Calculated properties

- P63/mmc Ti2InN(0001) on I4/mmm Nd2O2Te(103): r2SCAN+rVV10 (remark: this method failed a lab check: work of separation) work per unit area to separate the interface into two free surfaces 2.08 J/m^2
- anti-CdI2-type Ta2C (01−12)–Sc (0001) interface: r2SCAN+rVV10 reversible work per unit area to separate the interface into two free surfaces 3.68 J/m^2, effective work of adhesion min(W_sep, 2γ_metal) 3.00 J/m^2, contact angle (CA) 0 degrees, interface spacing 1.77 Å
- tetragonal Ta2Si (101)/monoclinic HfS3 (001) junction: r2SCAN+rVV10 (remark: this method failed a lab check: work of separation) work per unit area to separate the interface into two free surfaces 1.93 J/m^2
- orthorhombic Nb2C (Pnma): r²SCAN V/N 14.1 Å³ per atom
- 1L-MgAl2Se4/1L-In2Se3-tet: r2SCAN+rVV10 interlayer adhesion energy 11.5 meV/Å^2, interlayer separation 3.56 Å, interlayer dipole step -0.0526 eV
- cubic PbSe (100)/tetragonal CaO2 (001) junction: r2SCAN+rVV10 work per unit area to separate the interface into two free surfaces 0.409 J/m^2, shortest nearest-neighbor distance across the interface 2.73 Å, dipole potential step across the interface 0.300 eV
- tetragonal CrO2 (110)/B1 LaBi (100) junction: r2SCAN+rVV10 work per unit area to separate the interface into two free surfaces 2.62 J/m^2, shortest nearest-neighbor distance across the interface 2.10 Å, work function difference (CrO2 minus LaBi) 2.18 eV
- a-Si0.5Zr0.5O1.45N0.36/4H-SiC interface: dielectric-dependent PBE0 (remark: a learned potential made the glass) calculated band-gap energy of the gate insulator 5.76 eV
- rock salt-type BaO (110)–Ag (001) interface: r2SCAN+rVV10 with HSE06 band edges Schottky barrier to the conduction band 0.950 eV
- TaOs (Pmma): r²SCAN bulk modulus B 302 GPa
- In0.375Al0.0625Ga0.5625As0.125Sb0.875/Al0.4375Ga0.5625As0.25Sb0.75 heterojunction on AlAs0.25Sb0.75(001): HSE06 + SOC band offset CBM(Al0.4375Ga0.5625As0.25Sb0.75) − CBM(In0.375Al0.0625Ga0.5625As0.125Sb0.875) 0.357 eV, band offset VBM(In0.375Al0.0625Ga0.5625As0.125Sb0.875) − VBM(Al0.4375Ga0.5625As0.25Sb0.75) 0.356 eV, calculated energy gap of In0.375Al0.0625Ga0.5625As0.125Sb0.875 0.421 eV, calculated energy gap of Al0.4375Ga0.5625As0.25Sb0.75 1.14 eV
- monoclinic GaIn3N4 (Cm): r²SCAN modulus of rigidity (G) 65 GPa, modulus of elasticity in tension 171 GPa